Simulation summary

La2NiSnO6 (P4/mmm, tetragonal), at 6 GPa
functional: rev-vdW-DF2
magnetic moment: 0.07 μB/atom